Within r²SCAN+rVV10, an unsupported (111) nanosheet comprising 6 cationic layers of m-HfO$_2$ (P21/c) (bare, defects per 49 Å²: 2 La on Hf and 1 V_O, dopant position: cation layer 2 (surface = 1)) (remark: not checked against measurements) is found to have a mean change on doping in the bond vectors of cation layer 1 (counted from the face near the dopants) of 0.85 Å, a mean change on doping in the bond vectors of cation layer 2 (counted from the face near the dopants) of 0.52 Å, a mean change on doping in the bond vectors of cation layer 3 (counted from the face near the dopants) of 0.20 Å, a mean change on doping in the bond vectors of cation layer 4 (counted from the face near the dopants) of 0.09 Å, a mean change on doping in the bond vectors of cation layer 5 (counted from the face near the dopants) of 0.04 Å and a mean change on doping in the bond vectors of cation layer 6 (counted from the face near the dopants) of 0.02 Å.